* GaN, molybdenum at the gallium position (Mo_Ga), charge +1, spin 1, about C3v symmetry, nucleus: Ga with 4 N at 1.93 to 1.98 Å, 3.24 Å from the atom with the most spin, mean of 6 alike: hybrid DFT (HSE06) (remark: the isotropic part lacks core polarization) ⁶⁹Ga isotropic hyperfine coupling 40.9 MHz, dipolar hyperfine coupling T(⁶⁹Ga) (A∥ = A_iso + 2T) 2.46 MHz